{"formula": "monoclinic HfPt4S4Se6", "sg": "No. 8", "case": "2D sheet, 1 layer", "xc": "optB88-vdW", "VBM depth below vacuum [eV]": 5.4}
{"formula": "monoclinic Sn2Ge2S3Se5", "sg": "No. 6", "case": "2D sheet, 2 layers", "xc": "r2SCAN+rVV10", "remark": "doubtful", "VBM depth below vacuum [eV]": 6.4}
{"formula": "(11-20)-oriented rhombohedral FrOsF6 surface", "sg": "No. 148", "case": "8.1 Å film", "xc": "r2SCAN+D3(BJ)-ATM", "VBM depth below vacuum [eV]": 7.3}
{"formula": "(110)-oriented tetragonal Cd2OTe surface", "sg": "No. 122", "case": "8.2 Å film", "xc": "r2SCAN+rVV10", "VBM depth below vacuum [eV]": 5.4}
{"formula": "(100)-oriented orthorhombic In4GeS3 surface", "sg": "No. 59", "case": "5.5 Å film", "xc": "DFT (PBEsol)", "VBM depth below vacuum [eV]": 4.7}
{"formula": "Rb2LiTiCl6", "sg": "P-3m1", "case": "(10-10) surface, 6.0 Å film", "xc": "HSE12s", "VBM depth below vacuum [eV]": 5.8}
{"formula": "(110)-oriented tetragonal Ga2SiS surface", "sg": "No. 122", "case": "11.7 Å film", "xc": "r2SCAN meta-GGA", "VBM depth below vacuum [eV]": 5.3}
{"formula": "(100)-oriented orthorhombic GaAl4P4As surface", "sg": "No. 44", "case": "3.9 Å film", "xc": "r2SCAN+D3(BJ)", "VBM depth below vacuum [eV]": 6.2}
{"formula": "CuGaTe2", "case": "(110)-oriented slab, about 8 Å thick, with S for the outermost Te", "xc": "DFT-LDA", "VBM depth below vacuum [eV]": 5.1}
{"formula": "K2CdSnS4", "sg": "C2", "case": "(100) surface, 10.6 Å film", "xc": "r2SCAN meta-GGA", "VBM depth below vacuum [eV]": 6.0}
{"formula": "(110)-oriented cubic CsNa2Bi surface", "sg": "No. 225", "case": "11.5 Å film", "xc": "TM", "VBM depth below vacuum [eV]": 2.3}
{"formula": "Pt2SSe3", "case": "sheet", "xc": "r2SCAN meta-GGA", "remark": "doubtful", "VBM depth below vacuum [eV]": 6.2}
{"formula": "Pb4Se3Te", "sg": "P4/mmm", "case": "(110) surface, 15.5 Å film", "xc": "vdW-DF3-opt2", "VBM depth below vacuum [eV]": 4.7}
{"formula": "(10-11)-oriented ilmenite-type ZnTiO3 surface", "sg": "No. 148", "case": "4.2 Å film", "xc": "HSE06 hybrid DFT", "VBM depth below vacuum [eV]": 7.2}
{"formula": "GaSe", "case": "2D sheet", "xc": "HSE06 hybrid DFT", "VBM depth below vacuum [eV]": 6.2}
{"formula": "Ca2PbBr6", "case": "2D sheet", "xc": "r2SCAN+rVV10", "VBM depth below vacuum [eV]": 7.4}